Computed values

When Pd3Al (space group #221) is calculated with WC, the electronic density of states near the Fermi level (within about 0.2 eV) is 0.797 states/eV per atom and the avg. Fermi velocity vF is 3.550 10⁵ m/s. We ran LDA on shandite-type Ni3In2Se2 (+1% uniaxial strain along [1-100], other dimensions held) and found that its electronic density of states near the Fermi level (within about 0.2 eV) is 0.562 states/eV per atom. When HfTiVTe6 (space group #156) is calculated with MS-PBEl, the electronic density of states near the Fermi level (within about 0.2 eV) is 0.455 states/eV per atom, the spin polarisation of the electronic states near the Fermi level is 31.91 % and the maximum local spin moment is 1.617 Bohr magnetons. When L12 Pt3Sn (+2% uniaxial strain along [111], other dimensions held) is calculated with r2SCAN-L, the electronic density of states near the Fermi level (within about 0.2 eV) is 0.308 states/eV per atom, the avg. Fermi velocity vF is 2.851 10⁵ m/s, the strain energy is 5.387 meV atom⁻¹ and the longitudinal stress in uniaxial tension (+) or compression (−) is 5.236 GPa.